Task: estimate the r2SCAN result for H interstitial close to the Si(001)/HfSiO4 interface (6.8 Å into the amorphous HfSiO4 from interface 1, the upper (001) face of Si against HfSiO4, bonded to 1 O at charge +1, bonded to 1 Hf at charge -1) (remark: one site in one model; shallow levels aren't counted).
Answer: ground-state charge state in the p-type limit (EF at the Si VBM) 1 e and most stable charge state for a Fermi level at the Si conduction-band edge -1 e

Task: estimate the HSE06//r2SCAN+rVV10 result for HCl/anatase-TiO2(001) (coverage 1.6 nm⁻², clean starting surface) (1.28 nm² cell) (remark: a rebuilt layer, which a real surface needn't reach; the starting surface has a lower form).
Answer: change in the vacuum level from the unmodified surface, with potentials aligned deep in the slab 1.02 eV

Task: estimate the r2SCAN+rVV10 result for Nb on W's site beside F on Se's site in free-standing monolayer 2H-WSe2.
Answer: equilibrium charge state at midgap 0.00 e

Q: What does r2SCAN+rVV10 give for the reaction Si-N + HCl → Si-Cl + H-N of one molecule with one Si-N bond in silicon-rich amorphous SiN:H network in which H makes up 13% of the atoms (Si52N56H16 cell) (at one 1.76 Å bond picked for a low transition state, with the attacked Si bonded to 3 N and 1 Si, and the leaving N to 3 Si at angles of 106° and 117° to the bond, in the product) (remark: the glass is a bond-switching model; the attacked bond doesn't fully break)?
A: The Bader charge on the attacked Si atom is 2.46 e, the Bader charge on the leaving N atom is -2.02 e, the Bader charge of the molecule-derived Cl is -0.75 e and the net Bader charge on the transferring H is 0.47 e.

Q: What does RPBE on rescaled rev-vdW-DF2 geometries give for outward diffusion of S at the N-terminated ε-TaN(10-11) surface (1.2 S atoms/nm², from its most stable site 2.15 to 4.3 Å deep to that on the surface) (remark: not checked against measurements; the saddle leads to a state with a displaced host atom; not the effective barrier, as the route passes a lower minimum that would trap the atom)?
A: The energy of the saddle point relative to the starting site, without zero-point energy is 0.53 eV.

Task: estimate the r2SCAN+rVV10 result for the band of the antisymmetric Si-O stretch of O bonded to two Si (one mode per cell) at the reacting site before the step O-SiMe3* + SiCl4 → O-SiCl3* + SiMe3Cl (earlier: SiMe3(NMe2) binds at O-H and loses NMe2 as HNMe2) on α-cristobalite SiO2(101) with a single-silanol density of 4.9 nm⁻² (1.6 nm² cell) (remark: such values missed their lab check in r2SCAN+rVV10).
Answer: harmonic vibrational wavenumber ν̃ 1085 1/cm and harmonic wavenumber after deuteration (H → D) 1085 1/cm

Q: What does transition-state theory with Eckart tunneling on PBE0-D3(BJ)//ωB97X-D3(BJ) give for the formation of RuH2(SiH2Cl)Cl(PF3)3 from RuH2(PF3)3 and SiH2Cl2 by gas-phase oxidative addition (remark: the same calculation in ωB97M-V missed its lab check on rates; overstated, as the saddle lies below the reactants; may be far slower at low pressure)?
A: The log10 rate constant (cm3 molecule-1 s-1, 100 °C, high-P limit) is -12.2, the log10 rate constant (cm3 molecule-1 s-1, 200 °C, high-P limit) is -13.1, the log10 rate constant (cm3 molecule-1 s-1, 300 °C, high-P limit) is -13.7 and the log10 rate constant (cm3 molecule-1 s-1, 400 °C, high-P limit) is -14.0.

Task: estimate the HSE06 at r2SCAN's lattice result for the vacancy–H complex (Va_Ca–H_i) in fluorite CaF2 (charge -1, C2v symmetry).
Answer: ⟨d(H–F)⟩ (defect H, 2 neighbors, 72-site cell, 1 k-point) 1.143 Å and H···F separation between the defect's hydrogen atom and the nearest acceptor it points towards in the 72-site cell with a single k-point 1.147 Å